Computed values

When a (111)-oriented FeCoB3 surface in #63 is calculated with r²SCAN, the surface energy σ is 1.74 J/m².
When a (010)-oriented Ta3Al surface in #63 is calculated with r²SCAN, the surface energy σ is 2.37 J/m².
When CaMn3Al9 in #12 is calculated with r²SCAN, the average volume per atom is 16.0 Å^3/atom.
When La2N2S in #15 is calculated with AMSET without the carriers' screening of phonons (r2SCAN's bands fitted to HSE06's, with spin-orbit coupling), the relative contribution of polar optical phonons to hole scattering in the pure crystal at 600 K is 95 %, the thermoelectric power factor (PF) anisotropy ratio, best/worst axis, with hole doping optimized for the best axis (AMSET, T = 600 K) is 32.4, the maximum p-type power factor along the best axis at 600 K from AMSET is 37.2 μW/(cm K²), the electrical conductivity σ computed with AMSET for 10¹⁹ cm⁻³ hole doping at 600 K is 14 S/cm and the AMSET-calculated mobility at 600 K for a hole concentration of 10¹⁹ cm⁻³ is 9 cm²/Vs.
We ran the bands' velocities (r2SCAN, with PBEsol's spin-orbit correction) on RbAu3Sn4 in #123 and found that its Drude plasma energy at the r2SCAN level, with any correction for the spin-orbit interaction is 4.84 eV.
We ran r²SCAN on a (10-11)-oriented surface of icosahedral boron arsenide (B6As) and found that its surface energy σ is 2.23 J/m².
We ran r2SCAN+U+rVV10 on CrI3 in #193 and found that its calculated density is 5.05 g/cm³ and its ΔE vs. competing phases is 37 meV atom⁻¹. As measured, CrI3 (hexagonal) has a density of 5.32 g/cm³.
When Mg5CdO6 in #164 is calculated with r²SCAN, the calculated E_g is 3.16 eV.